InGaZnO4 in the amorphous state, Zn atom (with a share of the trapped electrons; neighbours O at 1.95, 2.00 and 2.14 Å; nearest metal Zn at 2.48 Å; 3.54 Å from the defect) at interstitial H (charge -1; as a hydroxyl; nearest metals Zn at 2.3 Å, In at 2.4 Å, Zn at 2.4 Å, Zn at 2.5 Å and Zn at 2.8 Å) | r2SCAN meta-GGA (remark: such values missed their lab check; a learned potential made the glass; it may ionize in a larger cell; metals trap two of the electrons, and in HSE06 such forms are almost never as stable as charge +1; includes a lasting rearrangement of the glass) | ⁶⁷Zn quadrupolar coupling constant C_Q 19.1 MHz | η (EFG) 0.80